triclinic C12H12N2Te2 (P-1, No. 2), +2.4% uniaxial deformation along [001] by rVV10 => hole conductivity effective mass (directional harmonic mean) 1.116 m_e, ΔE vs. the undeformed cell 0.177 meV atom⁻¹, applied uniaxial stress (σ > 0 for tension) 0.213 GPa